Calculated properties

crystal, symmetry, case, theory, remark, specific surface energy [J m⁻²]
BiLa2Rb4SbF16(001) slab, #1, -, DFT (r2SCAN), -, 0.4
(C2H6)(CH4)(HCl)2(PBrF2), #1, (012) facet, r2SCAN+rVV10, perhaps lowered by a distortion, 0.1